Calculations on P (space group Pm-3m, cubic) with HSE06+D3(BJ) yield a calculated electronic band gap of 0.00 eV. When P (black phosphorus, Cmce) is measured, the band gap is 0.3 eV (direct).

Calculations on Y2Sc2InN5 (space group Immm) with HSE06 (remark: doubtful: it includes the strain energy of another functional's geometry) yield an energy relative to the ordered Imm2 structure of 6.159 meV atom⁻¹.

With PET-MAD-S 1.6 (machine-learned potential), we obtain for MgTiN2 (space group I41/amd) a Hill shear modulus of 168.2 GPa, a Hill-averaged Young's modulus of 395.2 GPa, an elastic modulus C11 of 419.2 GPa, an elastic modulus C12 of 116.5 GPa, an elastic modulus C13 of 105.1 GPa and an elastic modulus C33 of 340.4 GPa.

Calculations on CdGeCl6 (space group R-3, rhombohedral) with SevenNet-0+D3(BJ) (machine-learned potential) yield an elastic modulus C44 of 17.44 GPa, a ν_VRH of 0.284, a vL (polycrystal) of 3.802 km s⁻¹, a polycrystalline shear wave velocity of 2.089 km s⁻¹ and a Debye characteristic temperature from elastic data of 242.3 K.

With MACE-MPA-0 (machine-learned potential), we obtain for Rb2K2Ag2AsP (space group P1, triclinic) (P1 order with 67% unlike pairs) a heat of formation of -0.35 eV per atom.

Calculations on BaSnCl4 (space group P4/mmm, tetragonal) with GGA-PBEsol yield a Debye characteristic temperature from elastic data of 189.2 K.

With r2SCAN+SOC, we obtain for VPd3 (space group Pm-3m, cubic) (+1.5% uniaxial strain along [001]) (remark: doubtful: the cells may be in different spin or electronic states, so their differences needn't come from the stated change) a DOS near EF (about ±0.2 eV) of 1.070 states/eV per atom and a highest spin magnetic moment among all atomic sites of 1.664 Bohr magnetons.

Calculations on Sn4Te5S (space group C2/m, monoclinic) with BEEF-vdW yield a DOS near EF (about ±0.2 eV) of 0.246 states/eV per atom.

With r²SCAN, we obtain for InCuPbS3 (space group Ama2, orthorhombic) a ρ of 6.350 g/cc, a ⟨dNN⟩ of 2.456 angstrom, a lattice parameter a of 10.36 angstrom, a unit-cell edge length b of 12.62 angstrom, a unit-cell edge length c of 3.855 angstrom and an average distance from the Pb site to its 6 nearest neighbors of 3.115 angstrom.

Calculations on C4H12Br4FeAs (space group F-43m, cubic) with rVV10 yield an electron band mass of 8.38 m0.

Calculations on TiMnIr6 (space group P-6m2, hexagonal) with OFR2 (remark: doubtful) yield a mean atomic volume of 13.9 Å3/atom.

Calculations on Hf3TiO2 (space group C2/m, monoclinic) with HSE06 yield a calculated electronic band gap of 0.00 eV.

Calculations on Cs2TeI6 (space group Fm-3m) with r²SCAN yield an incompressibility of 10 GPa.

Calculations on C16H11BrO (space group P1, triclinic) with SevenNet-l3i5+D3(BJ) (machine-learned potential) yield a heat of formation of -0.09 eV per atom.

With LAK, we obtain for ScRuIn5 (space group P4/mmm) (remark: doubtful: it includes the strain energy of another functional's geometry) a heat of formation of -0.26 eV per atom.

Calculations on Li12As2BiP (space group Imm2, orthorhombic) (-2.4% uniaxial strain along [010]) with PET-OMAD-S (machine-learned potential) yield a mean atomic volume of 16.1 Å3/atom.

With GGA-PBEsol, we obtain for Mn2FeCo4Ni5 (space group Pmm2) (+3% biaxial strain in the (001) plane) a mean atomic volume of 10.8 Å3/atom.

With HSE06, we obtain for Pb4SSe2Te (space group Cmme, orthorhombic) (remark: doubtful) an extinction coefficient κ (λ = 589 nm) of 1.344.

With GGA-PBEsol, we obtain for Sr3Cu2Zn2As4 (space group P-3m1, trigonal) a mean atomic volume of 21.8 Å3/atom.

Calculations on InCuAl2O4 (space group P-6m2, hexagonal) with MACE-MPA-0 (machine-learned potential) yield an elastic modulus C44 of 43.76 GPa, a ν_VRH of 0.275, a vL (polycrystal) of 6.749 km s⁻¹, a polycrystalline shear wave velocity of 3.759 km s⁻¹ and a Debye characteristic temperature from elastic data of 553.1 K.

With EAM (force field), we obtain for Au7Ni2 (space group P-31m, trigonal) (-1.5% uniaxial strain along [1-100]) a strain-induced change in total energy of 1.196 meV atom⁻¹ and an applied uniaxial stress (σ > 0 for tension) of -1.661 GPa.

Calculations on Ba2Pb4TiO8 (space group I4/mmm, tetragonal) with MACE-MPA-0 (machine-learned potential) yield a heat of formation of -1.91 eV per atom.

Calculations on Rb4PtAs2 (space group R-3m) (at 3 GPa) with LDA yield a calculated electronic band gap of 0.00 eV.

Calculations on NaAg3HfS4 (space group Ima2) with HSE06 yield a calculated electronic band gap of 2.42 eV.

Calculations on Pd4In3Sn3 (space group P3m1) with GGA-PBEsol yield a mean atomic volume of 20.8 Å3/atom.

Calculations on TaWMo2C4 (space group P3m1, trigonal) (-1% biaxial strain in the (0001) plane) with GGA-PBEsol yield a mean atomic volume of 10.3 Å3/atom.

Calculations on YZr2Ge4 (space group Immm, orthorhombic) with HSE06 yield a heat of formation of -0.71 eV per atom.

With HSE06, we obtain for In3Ga2N2As3 (space group Cm, monoclinic) a calculated electronic band gap of 0.00 eV.

Calculations on Fe5Co2Ni5 (space group C2/m, monoclinic) (+3.38% shear strain between [010] and [001]) with EAM (force field) yield a strain-induced change in total energy of 4.055 meV atom⁻¹ and a shear stress of 3.408 GPa.

With optPBE-vdW, we obtain for Ti3Co3Cu4 (space group P3m1, trigonal) a total magnetic moment per atom of 0.45 μB/atom.

Calculations on BiTe (space group Fm-3m, cubic) (+1.5% biaxial strain in the (001) plane, other dimensions held) with GGA-PBEsol yield a DOS near EF (about ±0.2 eV) of 0.788 states/eV per atom, an average Fermi velocity of 11.66 10⁵ m/s, a strain-induced change in total energy of 6.137 meV atom⁻¹ and a ⟨σ∥⟩ (tension positive) of 1.988 GPa.

Calculations on LiTaIrAl (space group F-43m, cubic) with MS2 yield a heat of formation of -0.63 eV per atom.